Simulation summary

A7 elemental phosphorus was studied in LDA, where its density of states within about 0.2 eV of the Fermi energy equals 0.183 states/eV per atom and its average band velocity magnitude at EF equals 6.392 10⁵ m/s.
In4Sn4Bi3Sb (P-43m) (at 2 gigapascals) was studied in MS-B86bl (remark: doubtful), where its density of states within about 0.4 eV of the Fermi energy equals 0.325 states/eV per atom.
Cd3ZnS4 (R-3m) (at 4 GPa) was studied in r2SCAN, where its ΔV/V equals -4.127 %.
Within LDA, TaW3S8 (P-6m2) (at the lattice parameters of TaW3Se8) (remark: doubtful) is found to have a density of states within about 0.4 eV of the Fermi energy of 0.195 states/eV per atom.
In4Al3Sb2As5 (R3m) (ε_biax = -2.4% in the (10-10) plane) was studied in r2SCAN, where its length of lattice vector c equals 71.91 Å, its crystal density equals 5.082 g/cm3, its average nearest-neighbor distance ⟨dNN⟩ equals 2.545 Å, its shortest Al nearest-neighbour distance equals 2.416 Å, its longest Al–X distance (X = first-shell neighbor) equals 2.636 Å and its strain perpendicular to the (10-10) plane equals 1.817 %.
Cs2NaNF6 (Fm-3m) (at 3 GPa) was studied in PBEsol (remark: doubtful), where its hole eff. mass (directional harmonic avg.) equals 6.587 mₑ.
ordered Cd0.25Zn0.75O (P-4m2) was studied in PBEsol, where its reflectance (589 nm) equals 14.08 %, its n at 589 nm equals 2.053, its extinction coefficient k at 589 nm equals 0.487, its n at 193 nm equals 2.006, its extinction coefficient k at 193 nm equals 0.579 and its E_onset (α = 10 μm⁻¹) equals 1.583 eV.
Ru4RhNi (P3m1) was studied in PET-OMat-S (machine-learned potential), where its formation energy per atom equals 0.1 eV/atom.
MoNiAg2Al6 (Amm2) was studied in HSE06, where its mean atomic volume equals 15 Å^3/atom.
Within vdW-DF-C09, InGa3PBi3 (Pmm2) is found to have a density of states within about 0.2 eV of the Fermi energy of 0.129 states/eV per atom.
Within PBEsol, In2Ga4AlP7 (R3m) (at 3 gigapascals) is found to have a mean atomic volume of 21 Å^3/atom.
Within LDA, C24H12Cl4N4O2S8 (P-1) (at 6 GPa) is found to have a density of states within about 0.4 eV of the Fermi energy of 0.066 states/eV per atom.
EuOBr (P4/nmm) (+0.8% uniaxial strain along [001]) was studied in r2SCAN+D3(BJ), where its density of states within about 0.2 eV of the Fermi energy equals 0.449 states/eV per atom, its spin polarization near the Fermi level equals 99.94 %, its largest on-site spin moment equals 5.934 μB, its strain energy Es equals -0.019 meV/atom and its stress along the uniaxial loading direction (positive for tension) equals 0.139 GPa.
Within HSE06, BaRh2Sn (Pmmn) is found to have a mean atomic volume of 24 Å^3/atom.
Within mTASK, ordered SrZr0.5Ti0.5O3 (Fm-3m) (remark: doubtful) is found to have a hole eff. mass (directional harmonic avg.) of 1.265 mₑ.
V2GaC (P63/mmc) (+1% axial strain in the [1-100] direction) was studied in r2SCAN, where its mean atomic volume equals 12 Å^3/atom.
Within PET-OMat-S (machine-learned potential), Sb2InSe4Cl (C2/m) (remark: doubtful: it relaxed to a cell whose proportions differ from the given one's by over 8%) is found to have a mean atomic volume of 28 Å^3/atom.
Within PET-OMat-S (machine-learned potential), Ti3Se5 (C2/c) (+3.6% axial strain in the [010] direction) is found to have a mean atomic volume of 21 Å^3/atom.
Within rVV10, SiH3F (monofluorosilane) (P21/c) ([001], [010] shear strain component = +1.5%) is found to have a strain energy Es of 0.022 meV/atom and a shear stress σs of 0.037 GPa.
Within HSE06, ordered HgBe2Se0.5Te2.5 (P3m1) is found to have a formation energy per atom of -0.4 eV/atom.
Within MS-B86bl, TiV3Mn4 (C2/m) is found to have a density of states within about 0.4 eV of the Fermi energy of 0.484 states/eV per atom, a spin polarization near the Fermi level of -25.00 % and a largest on-site spin moment of 0.400 μB.
InAsSTe2 (Imm2) was studied in PBEsol, where its mean atomic volume equals 26 Å^3/atom.
Within BEEF-vdW, W2Co2Ni3 (Cmmm) is found to have a density of states within about 0.2 eV of the Fermi energy of 1.020 states/eV per atom, a spin polarization near the Fermi level of -25.41 % and a largest on-site spin moment of 1.603 μB.
ordered TiTa0.5Nb0.5NiGe5 (I4/mmm) was studied in HSE06 (remark: doubtful: it includes the strain energy of another functional's geometry), where its formation energy per atom equals 0.0 eV/atom.